r2SCAN on r2SCAN+rVV10 geometries run on polar o-phase (Pca21) Hf0.5Zr0.5O2 (001) film with 2 layers of metal ions and vacuum on both sides, P ∥ c, alternating Hf/Zr planes, 1 × (OH⁻ on the P+ face, H⁺ on the P− face) adsorbed per 26 Å² (remark: not checked against measurements; it may have no barrier to the lower form; rough, as the bare film leaves this phase; only metastable) finished: energy change from the bare film (per pair of charges put on the faces, taking up H2O, negative if favorable) = -0.718 eV
r2SCAN on r2SCAN+rVV10 geometries run on substrate-free ZrO2 film 8 cation layers thick, cut parallel to the (100) plane of the tetragonal P42/nmc crystal, Miller indices referred to a 3.6 × 3.6 × 5.2 Å cell, 3 HF adsorbed per 37 Å² surface cell on each side (remark: not checked against measurements; it may have no barrier to the lower form; rough, as the bare film leaves this phase; only metastable) finished: energy change from the bare film (per HF taken up, negative if favorable) = -1.699 eV
HSE06 on r2SCAN+rVV10 geometries run on polar o-phase (Pca21) HfO2 (011) film with 8 layers of metal ions and vacuum on both sides, polar c axis, 1 O replaced by N on the positive surface and as many H⁺ adsorbed on the negative surface per 37 Å² cell (remark: not checked against measurements; rough, as the bare film leaves this phase) finished: energy change from the bare film (per pair of charges put on the faces, taking up NH3 and giving off H2O, negative if favorable) = 2.231 eV